Simulation summary

CaCo4Sn6 (space group I-42m), (001) facet, 9.3 Å thick; r2SCAN meta-GGA; density of states N(E) averaged over approximately EF ± 0.2 eV: 0.414 states/eV per atom